{"compound": "gaseous RuO3F2⁻", "system": "doublet, anion of: difluorotrioxoruthenium", "method": "ωB97X-D3(BJ)", "smallest O-Ru-O angle [degrees]": 113, "largest O-Ru-O angle [degrees]": 124}